First-principles data

CdSnCl4 (C2/m), in the PbSnCl4 lattice
functional: DFT-LDA
effective mass of electrons: 0.88 m_0

MgCdSnGeO6 (R3)
functional: GGA-PBEsol
effective mass of electrons: 0.23 m_0

Cd3Be3S5Se (Cm)
functional: GGA-PBEsol
effective mass of electrons: 0.22 m_0

cubic BAs (F-43m)
functional: GLLB-SC
effective mass of electrons: 0.29 m_0